First-principles data

formula & space group & theory & calculated E_gap [eV] \\
\hline
In3PSb2 & #8 & optPBE-vdW & 0.00 \\